{"formula": "FeIn2Cl8", "sg": "C2/m", "xc": "r2SCAN+U+rVV10", "DOS effective mass m_d* of the conduction band [m₀]": 0.71, "N_C (300 K) [cm^-3]": 1.5e+19, "energy of the next same-spin conduction band above the lowest conduction band [eV]": 0.44, "hole density-of-states effective mass [m₀]": 21, "N_V (300 K) [cm^-3]": 2.4e+21, "splitting between the top valence band and the next same-spin band [eV]": 0.36}
{"formula": "protactinium iron boride PaFe3B", "sg": "Pm-3m", "xc": "r²SCAN", "formation energy [eV atom⁻¹]": -0.09}
{"formula": "gadolinium chloride (GdCl3)", "sg": "P63/m", "xc": "r²SCAN", "stiffness matrix element C11 [GPa]": 52.0, "stiffness matrix element C12 [GPa]": 18.5, "stiffness matrix element C13 [GPa]": 40.5, "stiffness matrix element C33 [GPa]": 80.6, "stiffness matrix element C44 [GPa]": 33.6}
{"formula": "intermetallic Zr2Ni3CuIn2", "sg": "P3m1", "xc": "r²SCAN", "indium 5s occupation number per atom": 1.2, "centre of gravity of the occupied In 5s states with respect to the Fermi energy [eV]": -6.49, "indium 5p occupation number per atom": 2.6, "centre of gravity of the occupied In 5p states with respect to the Fermi energy [eV]": -2.98}
{"formula": "AsBr6Na2Tl", "sg": "R3", "xc": "r2SCAN with spin–orbit coupling", "VB spin splitting [meV]": 5, "spin-splitting coefficient α_VB [eV Å]": 0.17, "SOC-induced conduction-band spin splitting [meV]": 49, "spin-splitting coefficient α_CB [eV Å]": 0.54}
{"formula": "Co4FeLa2O15Sr3", "sg": "P1", "xc": "r2SCAN+U", "average atomic basin volume of strontium from Bader analysis [Å³]": 15.0, "average atomic basin volume of lanthanum from Bader analysis [Å³]": 17.1, "average atomic basin volume of cobalt from Bader analysis [Å³]": 6.9, "average atomic basin volume of iron from Bader analysis [Å³]": 6.8, "average atomic basin volume of oxygen from Bader analysis [Å³]": 11.4}
{"formula": "palladium silver arsenide Pd5AgAs", "sg": "P4/mmm", "xc": "r²SCAN", "volume per atom [Å3/atom]": 15.9}
{"formula": "praseodymium tantalum oxide PrTa3O9", "sg": "P21/m", "xc": "r²SCAN", "remark": "4f levels left out", "band-gap shift per unit pressure [meV/GPa]": 35.0, "calculated band gap volume deformation potential [eV]": -5.04, "calculated a_V (lowest direct gap) [eV]": -5.40, "incompressibility K [GPa]": 144}
{"formula": "intermetallic Mg3AgGa4", "sg": "Immm", "xc": "r²SCAN", "ε_2 at 0.5 eV excluding the intraband (Drude) term": 114, "ε_2 at 0.75 eV excluding the intraband (Drude) term": 81, "ε_2 at 1 eV excluding the intraband (Drude) term": 45, "ε_2 at 1.25 eV excluding the intraband (Drude) term": 32, "ε_2 at 1.5 eV excluding the intraband (Drude) term": 27, "ε_2 at 2 eV excluding the intraband (Drude) term": 23}
{"formula": "thallium cerium bromide TlCeBr4", "sg": "C2/c", "xc": "r2SCAN+U", "average atomic basin volume of thallium from Bader analysis [Å³]": 33.2, "average atomic basin volume of cerium from Bader analysis [Å³]": 21.8, "average atomic basin volume of bromine from Bader analysis [Å³]": 41.0}
{"formula": "C12H22Br2", "sg": "C2/c", "xc": "r2SCAN+rVV10 shifted to the HSE06 gap", "threshold energy for direct absorption of 1 per micrometer [eV]": 3.59, "calculated onset–gap separation (E_onset − E_gap) [eV]": 0.00, "threshold energy for direct absorption of 10 per micrometer [eV]": 3.70, "absorption coefficient at 589 nm from direct transitions [per μm]": 0.00, "maximum theoretical PV efficiency for a 0.5-micrometer-thick absorber (direct absorption only) [%]": 0.9}
{"formula": "Pb5Ti5O14", "sg": "P1", "xc": "HSE06", "calculated band-gap energy [eV]": 1.36}
{"formula": "C11H11NO2", "sg": "P21", "xc": "r2SCAN+rVV10 shifted to the HSE06 gap", "RI at 589 nm (along b)": 1.69, "refractive index n at 43° from [100] (λ = 589 nm)": 1.76, "refractive index at 29° from [001] at a wavelength of 589 nm": 1.85}
{"formula": "barium magnesium antimonide BaMg5Sb4", "sg": "P-3m1", "xc": "r2SCAN+rVV10", "hole effective mass in the ab plane [m₀]": 0.84, "effective hole mass along the crystallographic c axis [m₀]": 0.15}
{"formula": "intermetallic BaRhZnGa", "sg": "R3m", "xc": "r²SCAN", "barium 5p occupation number per atom": 6.0, "centre of gravity of the occupied Ba 5p states with respect to the Fermi energy [eV]": -14.09, "rhodium 4d occupation number per atom": 8.7, "centre of gravity of the occupied Rh 4d states with respect to the Fermi energy [eV]": -2.21, "zinc 3d occupation number per atom": 10, "centre of gravity of the occupied Zn 3d states with respect to the Fermi energy [eV]": -7.51}
{"formula": "lutetium bromide (LuBr3)", "sg": "C2/m", "xc": "HSE06", "calculated min. direct gap [eV]": 5.08, "calculated band gap with SOC [eV]": 4.89, "calculated minimum vertical band gap in the presence of SOC [eV]": 5.03}
{"formula": "MnO8P2", "sg": "C2/c", "xc": "r2SCAN+U", "DOS effective mass m_d* of the conduction band [m₀]": 5.2, "N_C (300 K) [cm^-3]": 2.9e+20, "energy of the next same-spin conduction band above the lowest conduction band [eV]": 0.01, "m_h [m₀]": 14, "hole density-of-states effective mass [m₀]": 14, "N_V (300 K) [cm^-3]": 1.4e+21}
{"formula": "tungsten hexachloride (WCl6)", "sg": "R-3", "xc": "r2SCAN+rVV10", "DOS effective mass m_d* of the conduction band [m₀]": 2.8, "N_C (300 K) [cm^-3]": 1.2e+20, "energy separation to the next conduction band [eV]": 0.16, "m_h [m₀]": 3.8, "hole density-of-states effective mass [m₀]": 16, "N_V (300 K) [cm^-3]": 1.6e+21}
{"formula": "intermetallic Zr5Ni", "sg": "Cm", "xc": "r²SCAN", "zz component of the Ni electric-field-gradient tensor in its principal axis system [×10²¹ V/m²]": 4.08, "Ni-site field-gradient asymmetry parameter": 0.71, "absolute value of the nuclear quadrupole coupling constant of nickel [MHz]": 16.0, "position of the highest-frequency peak in the nickel NQR spectrum [MHz]": 8.64}
{"formula": "AsS3Te3Y8", "sg": "R-3m", "xc": "r2SCAN+rVV10", "volume per atom [Å3/atom]": 26.0}
{"formula": "intermetallic Pr2Co2Al", "sg": "Immm", "xc": "r²SCAN", "L*": 80, "CIE 1976 a* coordinate": 0.00, "yellowness (b*)": 1, "C* value in CIELAB color space": 1}
{"formula": "Sc5Se4Te", "sg": "Immm", "xc": "r²SCAN", "scandium 3d occupation number per atom": 2.0, "centre of gravity of the occupied Sc 3d states with respect to the Fermi energy [eV]": -3.14, "tellurium 5s occupation number per atom": 1.7, "centre of gravity of the occupied Te 5s states with respect to the Fermi energy [eV]": -13.18, "tellurium 5p occupation number per atom": 4.7, "centre of gravity of the occupied Te 5p states with respect to the Fermi energy [eV]": -4.74}
{"formula": "PdSn5", "sg": "I4/mcm", "xc": "r²SCAN", "remark": "metallic, and in good metals electrons carry most of the heat", "B/G": 4.32, "P-wave velocity V_P [km s⁻¹]": 3.12, "shear wave velocity [km s⁻¹]": 1.31, "average elastic wave velocity v_m [km s⁻¹]": 1.48, "T_D [K]": 150, "minimum phonon thermal conductivity [W m-1 K-1]": 0.37}
{"formula": "SrLaMgTaO6", "sg": "Pc", "xc": "r2SCAN shifted to the HSE06 gap", "long-wavelength limit of the optical refractive index n_∞": 2.00, "ε_∞": 3.99, "refractive index at 589 nm": 2.03, "birefringence in the long-wavelength limit": 0.019, "Δn(589 nm)": 0.020, "Abbe's number": 40}
{"formula": "sodium manganese plutonium bromide NaMnPuBr6", "sg": "P-31c", "xc": "r2SCAN+U+rVV10", "E above hull [meV atom⁻¹]": 29, "ρ [g/cm^3]": 4.82, "heat of formation with spin-orbit effects included [eV atom⁻¹]": -1.638}
{"formula": "lanthanum tantalum oxynitride (LaTaON2)", "sg": "Fmmm", "xc": "r2SCAN shifted to the HSE06 gap", "calculated onset–gap separation (E_onset − E_gap) [eV]": 0.05, "threshold energy for direct absorption of 10 per micrometer [eV]": 2.10, "absorption coefficient at 589 nm from direct transitions [per μm]": 10, "maximum theoretical PV efficiency for a 0.5-micrometer-thick absorber (direct absorption only) [%]": 28.1}
{"formula": "Cu3SnF8", "sg": "C222", "xc": "r²SCAN", "volume per atom [Å3/atom]": 14.3}
{"formula": "lithium chromium vanadium oxide Li2CrV3O8", "sg": "C2/c", "xc": "r2SCAN+U", "minimum V–O interatomic distance [angstrom]": 1.88, "minimum Li–O interatomic distance [angstrom]": 1.93, "minimum Cr–O interatomic distance [angstrom]": 1.98}
{"formula": "LaInWO6", "sg": "P-31c", "xc": "r²SCAN", "zz component of the La electric-field-gradient tensor in its principal axis system [×10²¹ V/m²]": -0.49, "La-site field-gradient asymmetry parameter": 0.00, "absolute value of the nuclear quadrupole coupling constant of lanthanum [MHz]": 2.42, "position of the highest-frequency peak in the lanthanum NQR spectrum [MHz]": 0.520, "zz component of the In electric-field-gradient tensor in its principal axis system [×10²¹ V/m²]": 3.98, "In-site field-gradient asymmetry parameter": 0.00}
{"formula": "intermetallic YHf2Co2", "sg": "I4/mmm", "xc": "r²SCAN", "zz component of the Co electric-field-gradient tensor in its principal axis system [×10²¹ V/m²]": 0.48, "Co-site field-gradient asymmetry parameter": 0.00, "absolute value of the nuclear quadrupole coupling constant of cobalt [MHz]": 4.91, "position of the highest-frequency peak in the cobalt NQR spectrum [MHz]": 1.05}
{"formula": "InAlO2", "sg": "R-3m", "xc": "r²SCAN", "remark": "metallic, and in good metals electrons carry most of the heat", "B/G": 1.66, "P-wave velocity V_P [km s⁻¹]": 7.02, "shear wave velocity [km s⁻¹]": 4.05, "average elastic wave velocity v_m [km s⁻¹]": 4.50, "T_D [K]": 590, "minimum phonon thermal conductivity [W m-1 K-1]": 1.6}
{"formula": "yttrium gallium tin nitride Y4GaSnN", "sg": "Cmcm", "xc": "r²SCAN", "K_0 [GPa]": 78}